## P-4m2 Si3Ge with 2.5×10²⁰ Ga atoms/cm³ occupying 0.694% of the Si positions, ordered alloy, periodic array of neutral dopants, site beside 2 Si and 2 Ge, at the undoped r2SCAN lattice, site symmetry mm2, no spin-orbit coupling
TASK on r2SCAN geometries results
remark: the same calculation in HSE06 missed its lab check; another form is close in energy, and other methods may prefer it
calculated doping-induced band gap change between the host-like band edges: -0.044 eV

## 2H-MoS2 (P63/mmc) containing 2.3×10²¹ cm⁻³ substitutional Se_S defects (6.25% of S sites), bulk layered crystal, periodic array of neutral dopants, at the undoped r2SCAN+rVV10 lattice, no spin-orbit coupling
HSE06 on r2SCAN+rVV10 geometries results
remark: this method missed its lab check
calculated doping-induced band gap change between the host-like band edges: -0.033 eV